When the reaction Si(OH)(OtBu)3 → C12H27O4Si* + H* (by O-H scission, and then H2O leaves to the gas; Si(OH)(OtBu)3 = tris(tert-butoxy)(hydroxy)silane) at a full inhibitor layer of (dimethylamino)trimethylsilane (bound by SiMe3(NMe2) + H* → SiC3H9* + C2H7N; 2.8 per nm²) on amorphous SiO2 with 4.1 OH per nm² (1.45 nm² cell) is calculated with r2SCAN+rVV10 (remark: an unconfirmed saddle; one patch of a glass that a learned potential made; the slab has a lower form), the transition-state Bader charge of the reacting Si atom is 3.34 e and the transition-state Bader charge of the reacting H atom is 0.58 e.